Calculated properties

Ge(110), with one H on each top Ge atom, etch step (*Ge)(*GeH)2Ge• + CH2F2(g) → (*Ge)(*GeH)2GeF + CH2F(g) (the dangling bond taking F from CH2F2), 1.36 nm² cell | HSE06-D3(BJ)//r2SCAN+rVV10 (remark: not checked against measurements) | adsorption energy of the pre-reaction complex (negative if exothermic): -0.17 eV | energy of reaction for infinitely separated reactants and products: 0.41 eV | energy of reaction from infinitely separated reactants to surface-bound products prior to desorption: 0.28 eV | desorption energy E_des of the volatile product: 0.13 eV
nickel monosilicide (space group Pnma), randomly distributed substitutional F on Si sites, concentration 6% on the silicon sublattice, 3.1 per 100 sites overall | LDA on PBEsol geometries (remark: a cell changed shape, which a film might not allow) | N(EF): 0.29 states/(eV atom)